DFT results

Formula, System, Method, Remark, Result
baddeleyite-type HfO₂, "ruthenium replacing hafnium (RuHf), net spin 2 μB at charge +2 and 3 μB at charge +1", hybrid DFT (HSE06), "a lower electronic state was found; the host also self-traps holes; from an extrapolated curve; such barriers missed their lab check, and real ones can be far lower", hole capture barrier from Marcus theory (initial charge state +1) 0.14 eV
diamond cubic Si, "boron–nickel defect pair (B_Si–Niᵢ), net spin 1 μB at charge 0 and 0 μB at charge -1", DD-r2SCAN, "such barriers missed their lab check, and real ones can be far lower", hole capture barrier from Marcus theory (initial charge state -1) 0.14 eV